{"formula": "orthorhombic Hf2CuGe4", "sg": "Cmcm", "xc": "DFT (r2SCAN)", "density [g/cm³]": 10.05, "energy above competing phases [meV/atom]": -7, "cohesive energy [eV/atom]": 5.06, "states at Fermi level [per eV per atom]": 0.26}
{"formula": "tetragonal AgZn2BO4", "sg": "I-42m", "xc": "DFT (r2SCAN)", "electronic permittivity by r2SCAN": 4.29}
{"formula": "tetragonal AgCu2AsTe4", "sg": "I-42m", "xc": "r2SCANh", "volume [Å³/atom]": 27.9}
{"formula": "(321) body-centered cubic niobium surface", "case": "slab: large", "xc": "DFT (r2SCAN)", "adsorption energy of F by r2SCAN [eV]": -2.41}
{"formula": "wurtzite-stannite Cu2MgSiS4", "xc": "a search for surface states (r2SCAN+rVV10)", "calculated reach of empty surface states into the gap [eV]": 0.00, "calculated reach of filled surface states into the gap [eV]": 0.00, "calculated part of the gap that surface states fill [eV]": 0.00}
{"formula": "CdIn4Sb4Se", "sg": "R3m", "case": "interstitial Br", "xc": "r2SCAN+rVV10, against HSE06's band edges", "defect's donor level, below the conduction-band bottom [eV]": 0.20, "defect's acceptor level, above the valence-band top [eV]": 0.12, "defect's deepest level, from the nearer band edge [eV]": 0.12}
{"formula": "monoclinic Mo7SiS16", "sg": "Cm", "xc": "hybrid DFT (HSE06)", "calculated band gap [eV]": 0.33}
{"formula": "ErTa3O9", "sg": "P21/m", "xc": "DFT (r2SCAN)", "remark": "4f moments left out", "net magnetic moment [μB/atom]": 0.00}